Within PBEsol+D3(BJ), P on the O site (site 1 of 3) in BiBO3 (P21/c) (substitution level 1/24) (remark: doubtful: it includes the strain energy of another functional's geometry) is found to have a ΔE_sub of 6.5 eV.
Within OFR2, Nb6Pd3S16Br2 (Cm) (close dopant pair) is found to have an electronic density of states near the Fermi level (within about 0.4 eV) of 0.224 states/eV per atom.